Simulation summary

We ran DFT-PBEsol on cubic Mn4Ir3PtSn4 (space group #215) (spins tetrahedral) and found that its net moment is 0.0 μB per atom.